splitting of chemisorbed TiH(CH3)Cl2 into adsorbed Ti(CH3)Cl2 and a hydrogen adatom on Al-terminated Al3Ti(110)
functional: harmonic transition-state theory on r2SCAN+rVV10//rev-vdW-DF2
remark: the same calculation in rev-vdW-DF2 missed its lab check on barriers
log10 of the forward rate coefficient in s⁻¹ at 200 °C: 5.2
log10 of the forward rate coefficient in s⁻¹ at 300 °C: 6.7
log10 of the forward rate coefficient in s⁻¹ at 400 °C: 7.8

amorphous SiO2 with 4.1×10¹⁴ OH/cm², reaction O-H* + B2H6 → O-BH2* + BH3* + H2 (with further changes of bonds), at a gas pressure of 10 Pa, in a 1.45 nm² simulation cell
functional: transition-state theory on ωB97M-V//r2SCAN+rVV10
remark: not checked against measurements; one patch of a glass that a learned potential made; other bonds change too; the slab has a lower form
log10 of the first-order rate constant for desorption of the gaseous product in s⁻¹ at 250 °C: 12.9

Br⁻ production by DEA to gas-phase SiF2Br2 with SiF2Br as the neutral fragment
functional: r2SCAN-D4//ωB97X-D3(BJ)
remark: not checked against measurements
minimum energy thermochemically required for the reaction at 0 K: 0.68 eV

In-Ga-Zn oxide (amorphous, 4:2:3 metal atomic ratio), Zn atom (bonded to 4 O at 1.90 to 2.04 Å), no defects, quench #5
functional: HSE06 on r2SCAN geometries
remark: such values missed their lab check; a learned potential made the glass
C_Q(⁶⁷Zn): 23.2 MHz

NiAl (nickel monoaluminide) [Pm-3m], freestanding 0.85-nm-diameter nanowire oriented along the [111] direction, wire stoichiometry Al12Ni12, 24 atoms in the 1D unit cell
functional: r2SCAN
average relaxation-induced bond strain with respect to the ideal as-cut geometry: -1.6 %
max. NW cross-sectional width (nucleus to nucleus): 6.9 Å

tetragonal (P42/nmc) Hf0.5Zr0.5O2 with La on 6.25% of the cation sites, Si on 3.12% of the cation sites and compensating vacancies on 1.56% of the O sites, stress-free, one quasi-random Zr15Hf14La2SiO63 cell
functional: r2SCAN+rVV10
remark: not checked against measurements
minimum pseudocubic lattice parameter: 5.104 Å
intermediate pseudocubic lattice constant: 5.108 Å
longest pseudocubic lattice constant: 5.183 Å

reactant complex (RC) for Hf(CH3CH2NCH3)4 + SiH3OH → Hf(CH3CH2NCH3)3(OSiH3) + CH3CH2NHCH3 in the gas phase, singlet; second reactant: a molecular model of a lone silanol, in its smallest model; surface modeled: silica
functional: r2SCAN-D4//ωB97X-D3(BJ)
remark: not checked against measurements
relative enthalpy ΔH at 298 K (isolated reactants taken as zero): -61.7 kJ/mol

pseudomorphically strained Os thin film on an adsorbate-free TaC(100) substrate
functional: r2SCAN+rVV10
remark: this method missed its lab check on wetting
differential formation energy per atom of monolayer 1, unstrained bulk metal reference (wetting if negative): 1.87 eV
incremental formation energy per atom of layer 2 vs. unstrained bulk metal: 0.51 eV
incremental formation energy per atom of layer 3 vs. unstrained bulk metal: 0.74 eV
change in surface energy on adding the first monolayer, relative to the bulk metal: 3.01 J/m²
energy released per atom on forming the first monolayer from free gas-phase atoms (positive if exothermic): 6.70 eV

initially bare amorphous Al2O3, after adsorbing 7.2 HCl per nm², reaction HCl(g) → HCl(surface, split or whole), 1.11 nm² cell
functional: HSE06//r2SCAN+rVV10
remark: not checked against measurements; a rebuilt layer, which a real surface needn't reach; one patch of a glass that a learned potential made
mean energy of reaction for building up this coverage from zero: -1.09 eV
interval-averaged reaction energy (coverage from 5.4/nm² to the current coverage): -0.61 eV

rutile TiO2 with 1 Mg for Ti and 1 O vacancy in 8 formula units, lowest arrangement found, stress-free, space group Cm
functional: r2SCAN+rVV10
remark: not checked against measurements
average bond length d_av of Mg: 1.989 Å
minimum Mg bond distance d_min: 1.973 Å
effective coordination number of Mg: 5
maximum deviation of magnesium from its ideal crystallographic position: 0.14 Å
average bond length d_av of Ti: 1.931 Å
minimum Ti bond distance d_min: 1.745 Å

P substituting for one Nb atom at a depth of 1.2 Å in Si-terminated NbSi2(10-12), P moves off-site on relaxation
functional: r2SCAN+rVV10 on rescaled rev-vdW-DF2 geometries
remark: the same calculation in rev-vdW-DF2 missed its lab check on pure metals
substitutional impurity formation energy (μ_P set by gaseous PH3 minus 3/2 H2, μ_Nb by bulk solid Nb): 2.02 eV

monolayer H-terminated Si(110) (one H per top Si atom) after uptake of a further 6.4 H atoms per nm², cell area 1.25 nm²
functional: r2SCAN+rVV10
remark: a rebuilt layer, which a real surface needn't reach; from a provisional projection
mean ICOHP in the starting surface of the silicon–silicon back bonds that remain intact, surface Si subsequently bonded to 1 added H: -5.54 eV
average back-bond ICOHP to Si after surface modification (unbroken bonds, surface Si with 1 added H): -5.55 eV

amorphous In-Zn mixed oxide with a molar In-to-Zn ratio of 1:1, O atom (bonded to 3 In and 1 Zn; 3.01 Å from the defect) at an O vacancy (charge 0; the missing O was bonded to 1 In and 3 Zn; nearest metals Zn at 1.4 Å, Zn at 1.8 Å, Zn at 1.9 Å, In at 2.3 Å and Zn at 3.0 Å)
functional: HSE06 on r2SCAN geometries
remark: such values missed their lab check; a learned potential made the glass
electric quadrupole coupling constant C_Q of the O-17 nucleus: 2.32 MHz

orthorhombic copper germanium selenide, r2SCAN-relaxed structure, a < c < b
functional: r2SCAN + Boltzmann transport with a constant relaxation time
remark: this method missed its lab check on Hall coefficients for a constant mean free path; it has a gap, or nearly one, in some functional, so may be no metal; a component's sign depends on the scattering that is assumed; so anisotropic that a polycrystal's value can lie far from the mean
low-field ordinary Hall constant at 295 K for a field applied along the a direction (positive if hole-like): -123 ×10⁻¹⁰ m³/C
ordinary low-field Hall coefficient R_H for B ∥ b at 295 K (negative for electrons): -24.0 ×10⁻¹⁰ m³/C
normal Hall coefficient at 295 K in a weak magnetic field parallel to c (negative for n-type conduction): -136 ×10⁻¹⁰ m³/C
ordinary ⟨R_H⟩ (295 K, B → 0, orientation average): -94.4 ×10⁻¹⁰ m³/C

the reaction HCN* → CH* + N* on Ru(0001) precovered with 9.8 CH per nm², 1.02 nm² cell
functional: RPBE//rev-vdW-DF2
remark: any barrier to entering the layer is left out
apparent activation barrier, referenced to the gas-phase reactant: 0.34 eV

the second transition state in the aqueous oxidation of the Si-C bond of Si(OH)3-CH3 (a cluster model of a low-k organosilicate) by peracetic acid, 3 further explicit waters, etchant at 1 mol/L, multistep oxidation; at this point: C-O forms, Si-C breaks, O-O breaks and H transfer
functional: B3LYP-D4/C-PCM
internuclear distance of the scissile Si–C bond to the leaving group: 2.047 Å
magnitude of the imaginary vibrational frequency: 518 1/cm

rutile germania [P42/mnm], As(Ge)-H(i) complex, q = 0
functional: r2SCAN
O Bader charge (one atom, 4.5 Å from the defect center): -1.30 e
Ge Bader charge (one atom, 5.8 Å from the defect center): 2.58 e

In-Ga-Zn oxide (amorphous, 4:1:1 metal atomic ratio), Ga atom (bonded to 5 O; 3.16 Å from the defect) at interstitial H (charge -1; as H on metal; nearest metals Zn at 1.6 Å, In at 1.8 Å, In at 3.0 Å, Ga at 3.2 Å and In at 3.2 Å)
functional: r2SCAN
remark: such values missed their lab check; a learned potential made the glass; usually not the lowest form at this charge
⁷¹Ga NMR quadrupolar coupling parameter C_Q: -18.2 MHz
quadrupole asymmetry parameter η: 0.89

single Ru atom on unsupported pristine monolayer hexagonal BN at 2% equibiaxial tensile strain
functional: RPBE on r2SCAN+rVV10 geometries
remark: not checked against measurements
barrier to cross the sheet from its landing position: 5.09 eV

bare RuAl (110) substrate, surface Al atom (bonded to 6 Ru and 2 Al, and to Si of the adsorbate; 0.2 Å above the adsorbate-free surface's top heavy atom) beside reacted SiH3(NiPr2) (split into C6H15NSi (on Al and Ru) and 2 × H (on Ru)), coverage 1.00 × 10¹⁴ cm⁻²
functional: r2SCAN on r2SCAN+rVV10 geometries
remark: other products may be lower
ground-state partial charge on Al from Bader analysis: 1.88 e
Bader charge of Al with the core hole (hole charge included): 0.52 e

clean Si(001)-2×1 having a lone phosphorus atom in the subsurface position just under the site, reaction SiH3CH3(g) → SiH2CH3* + H* (dissociative adsorption) at the two atoms of one dimer (bare Si and bare Si), surface supercell of 2.36 nm²
functional: RPBE//r2SCAN+rVV10
remark: not checked against measurements
pre-reaction adsorption energy, negative when bound: 0.03 eV
energy of reaction, from isolated reactants to product: -1.68 eV

surface reaction C2H4_ads → CH2CH_ads + H_ads on single-crystal Pt(111)
functional: optB88-vdW//rev-vdW-DF2
remark: the same calculation in rev-vdW-DF2 missed its lab check
energy barrier for the surface reaction from the adsorbed initial state: 0.84 eV
apparent activation barrier, referenced to the gas-phase reactant: -0.62 eV

single O atom adsorbed on an a-InGaZnO4 slab bearing 6.9 OH per square nanometre, coverage of 0.86 × 10¹⁴ cm⁻²
functional: r2SCAN+rVV10
remark: one small patch, and a learned potential made the glass; the surface is metastable, as it has a lower form; a bond of the surface opens
adsorbate charge state from Bader charge analysis (net charge, electron gain negative): -0.65 e
adsorption-induced vacuum level shift: 0.18 eV
unsigned net spin moment of the adsorbate by Hirshfeld population analysis: 0.00 μ_B

4H-silicon carbide [P63mc], point defect Pt(i), total magnetic moment 0 μB for q = 0 and 1 μB for q = -1
functional: HSE06
ΔQ in the one-dimensional configuration coordinate diagram (0/-1): 2.83 amu^½ Å
largest shift in atomic position between the relaxed 0 and -1 charge states: 0.31 Å

bilayer H-MoTe2 at 0° twist with the stacking sequence AbA BcB, ε_xx = ε_yy = +2%, atomic planes listed from the bottom, A/B/C for anions and a/b/c for cations
functional: HSE06 on r2SCAN+rVV10 geometries
remark: not checked against measurements
vacuum-aligned VBM at Γ (upper-side vacuum): -5.131 eV
layer 1 contribution to the VBM (layers counted from the bottom): 47 %
layer 2 contribution to the VBM (layers counted from the bottom): 53 %
energy of the conduction band bottom at K with the top-side vacuum level set to zero: -4.036 eV
wavefunction weight on layer 1 from the bottom at the conduction band edge E_c: 100 %
wavefunction weight on layer 2 from the bottom at the conduction band edge E_c: 0.00 %

rutile (titanium dioxide), point defect Ta(Ti)
functional: r2SCAN with HSE06 band edges + a polaron self-interaction correction
remark: this method missed its lab check on levels
zero-phonon line energy E_ZPL for capture of a hole by the defect with charge 0: 3.21 eV
reorganization energy for hole capture by the q = 0 defect: 0.64 eV
⟨ħω⟩ (h⁺ capture, initial q = 0): 83 meV
lower bound on the electron–phonon coupling strength (Huang–Rhys S) for hole capture at defect charge 0: 7.7
crossing-point barrier for nonradiative multiphonon hole capture by the center in charge state 0: 2.60 eV
photoluminescence linewidth at 300 K for recombination of a valence-band hole with the defect in charge state 0: 0.56 eV

beta-Si3N4 [P63/m], Fe on Si's site, net spin 5 μB at charge -1 and 4 μB at charge -2
functional: HISS
remark: such barriers missed their lab check, and real ones can be far lower
classical barrier for electron capture at charge state -1 (configuration-coordinate diagram): 1.80 eV
Marcus barrier for electron capture in charge state -1: 1.56 eV

an O vacancy with added NH near the interface of amorphous SiO2 on amorphous InGaZnO4 (model 2), 6.6 Å into the amorphous InGaZnO4 from interface 1
functional: TASK
remark: one site in one model; shallow levels aren't counted; the passivant doesn't stay bonded at the defect
stable charge state at the VBM of amorphous InGaZnO4: 1 e
thermodynamically stable charge state for E_F at the a-InGaZnO4 CBM: 0.00 e

wurtzite BeO alloyed with Mg at 50% of the cation sites, 0 GPa, Be24Mg24O48 quasirandom supercell, single configuration
functional: PBEsol
remark: not checked against measurements
stiffened longitudinal acoustic velocity along c: 8.90 km s⁻¹

amorphous SiO2 with one OH group to six Si (modelled as Si36O75H6), one CO2 molecule, at one cell's bottleneck, in a ring of 10 Si and 10 O atoms, centred 1.91 Å from the nearest atom of the undisturbed glass, closest contact O to H 2.18 Å
functional: PBE0-D3(BJ) on r2SCAN+rVV10 geometries
remark: not checked against measurements; the glass is a bond-switching model
permeation activation energy E_P (maximum along the most favorable pathway through the glass, measured from the free gas): 1.08 eV
diffusion barrier (highest point on the lowest-barrier path through the glass, relative to the lowest-energy site): 1.35 eV

wurtzite ZnO alloyed with Mg at 50% of the cation sites, (0001) film, 0% biaxial strain, one Zn24Mg24O48 SQS
functional: r2SCAN+rVV10
cell volume per cation: 23.44 Å3
axial ratio: 1.581
average internal cell parameter u, in units of c: 0.3853
half the trace of the in-plane stress tensor (tensile positive): 0.0 GPa

(K, Ta) co-doped Ruddlesden-Popper Sr3Ti2O7 (2 K on Sr sites and 2 Ta on Ti sites per 2 formula units), most stable of the configurations tested, unstressed, C2 space group
functional: r2SCAN+rVV10
remark: not checked against measurements
average bond length d_av of Ti: 1.945 Å
minimum Ti bond distance d_min: 1.787 Å
effective coordination number of Ti: 5.6
maximum deviation of titanium from its ideal crystallographic position: 0.21 Å
maximum deviation of oxygen from its ideal crystallographic position: 0.32 Å